Calculations on an O-on-F substitution (O_F) (next to 2 Co) in weberite-type Ag2CoAlF7 (on 1 of 28 sublattice sites) with r2SCAN (remark: doubtful: the cell isn't fully relaxed) yield a total spin moment per cell of 13 μ_B and a maximum site-projected spin moment of 2.832 μ_B.
With PET-MAD-S 1.6 (machine-learned potential), we obtain for Li2AlGaTe4 (space group I-4) an atomic volume of 30.0 Å³/atom.
With MACE-MPA-0 (machine-learned potential), we obtain for BaInGaO4 (space group Imma) a formation enthalpy of -2.00 eV atom⁻¹.
Experimentally, bulk Al2O3 (phase not stated) has a band gap of 8.8 eV. With sX-LDA, we obtain for the (10-10) face of Al2O3 (space group P63/mmc, hexagonal) (5.2 Å slab) a calculated bandgap energy of 4.52 eV.
Calculations on TiPt5Au3 (space group Imm2, orthorhombic) with SevenNet-0 (machine-learned potential) yield an arithmetic mean of the Voigt and Reuss shear moduli of 30.62 GPa, a VRH-averaged elastic modulus E of 87.55 GPa, an ω_max(Γ) of the simulation cell of 143.4 cm-1, a ΔE_mix vs. I4/mmm TiPt8 and I4/mmm TiAu8 of 20.98 meV/atom, a νH of 0.429 and a longitudinal wave speed cL in a polycrystal of 3.678 km/s.
Calculations on Hf substituting for Zr (next to 4 Al, 4 Pd and 4 Zr) in Zr3Pd2Al (space group P4/mmm) (1 in 12) with vdW-DF3-opt2 (remark: doubtful: it includes the strain energy of another functional's geometry) yield an energy of substitution of 0.12 eV.
Calculations on LiRaFeF6 (space group P312) with HSE06 yield a lattice parameter along the a axis of 5.331 Å, a lattice parameter c of 5.697 Å, a D_calc of 4.769 g/cm³, an average nearest-neighbour interatomic distance of 2.036 Å and a shortest interatomic distance of 1.940 Å.
With PBEsol, we obtain for a (100) film of Ni2AgSn (about 9 Å thick ({0001} on the underlying hexagonal axes), with Ge for the outermost Sn) a density of states N(E) averaged over approximately EF ± 0.2 eV of 0.676 states/eV per atom.
Calculations on the (100) face of V5Sn (space group Cmmm, orthorhombic) (8.7 Å slab) with v2-sregTM yield a density of states N(E) averaged over approximately EF ± 0.2 eV of 1.097 states/eV per atom.
With r2SCAN, we obtain for a Be-on-As substitution (Be_As) in Cu3AsS4 (space group P-43m, cubic) (on 1 of 4 sublattice sites) a lattice parameter along the a axis of 5.217 Å, an avg. dopant–NN distance (4 neighbors) of 2.137 Å and a volumetric strain based on volume per atom of -2.370 %.
Calculations on a vanadium-on-S substitution in SO3 (space group P21/c, monoclinic) (on 1 of 8 sublattice sites) with DD-RSH-CAM (remark: doubtful) yield a calculated widest gap in the density of states around EF of 6.692 eV, a calculated E_LUMO − E_HOMO of 6.692 eV, a total spin moment per cell of 1 μ_B and a maximum site-projected spin moment of 0.847 μ_B.
With r2SCAN, we obtain for Ag2CdSiSTe3 (space group P1, triclinic) an atomic volume of 29.0 Å³/atom.
Calculations on Co21Ni2Pt (space group Immm, orthorhombic) with SevenNet-l3i5 (machine-learned potential) yield an arithmetic mean of the Voigt and Reuss shear moduli of 73.02 GPa, a VRH-averaged elastic modulus E of 188.2 GPa, an ω_max(Γ) of the simulation cell of 267.1 cm-1, a ΔE_mix vs. Fm-3m Co7Pt and Fm-3m Co7Ni of -3.688 meV/atom, a νH of 0.288 and a longitudinal wave speed cL in a polycrystal of 5.038 km/s.
Calculations on a Bi-on-Sn substitution (Bi_Sn) in CaMgSn (space group P4/nmm, tetragonal) (on 1 of 8 sublattice sites) with PBEsol+D3 (remark: doubtful: it includes the strain energy of another functional's geometry) yield an energy of substitution of -0.05 eV.
With PET-OMAD-S (machine-learned potential), we obtain for the (110) face of CaZnP (space group C2/m, monoclinic) (11.2 Å slab) a surface energy of 1.01 J/m2.
Calculations on Ba2Ag3GaAl4 (space group P-4m2, tetragonal) with HISS yield a density of states N(E) averaged over approximately EF ± 0.4 eV of 0.469 states/eV per atom, an arithmetic mean of the Voigt and Reuss shear moduli of 23.99 GPa, a VRH-averaged elastic modulus E of 62.65 GPa, a C11 of 96.96 GPa, a C12 of 22.60 GPa and a C13 of 44.06 GPa.
With r2SCAN, we obtain for neutral Zr on the Mn site (Zr_Mn) in Na2MnZrSe4 (space group P2/m, monoclinic) (32-atom supercell) (remark: not the ground state) a mean radial shift ⟨Δr⟩ of the defect's first neighbours (negative if inward) of -0.007 Å and a largest displacement magnitude among host-lattice atoms of 0.064 Å.
Calculations on a neutral Si vacancy defect (Vac_Si) (site 1 of 2) in Sn3Si2 (space group Imma, orthorhombic) (30-atom supercell) with HSE06 (remark: doubtful: a label or description may not fit the structure that was computed) yield a density of states N(E) averaged over approximately EF ± 0.4 eV of 0.167 states/eV per atom.
With r2SCAN+SOC, we obtain for a sheet of Sn2S3Te (remark: doubtful) an ionization energy of 5.86 eV.
Calculations on the (110) face of Tl2S2Te (space group Cmc21, orthorhombic) (5.9 Å slab) with PBEsol yield a calculated bandgap energy of 1.25 eV.
With PBEsol, we obtain for a (0001)-oriented slab of Ca (about 13 Å thick, with strontium in place of the outermost calcium) a workfunction of 2.99 eV.
With HSE06, we obtain for a Sr-on-Rb substitution (Sr_Rb) (8-fold site) in Rb2HgGeSe4 (space group I-4, tetragonal) (on 1 of 8 sublattice sites) an energy of substitution of -0.27 eV.
With HSE06, we obtain for the (100) surface of Sr2GaSbP (space group P21/m) (7.0 Å film) a density of states N(E) averaged over approximately EF ± 0.2 eV of 0.247 states/eV per atom.
With TM, we obtain for neutral Se on the C site (Se_C) in Hf2CSe MAX phase (32-atom supercell) a density of states N(E) averaged over approximately EF ± 0.4 eV of 0.289 states/eV per atom.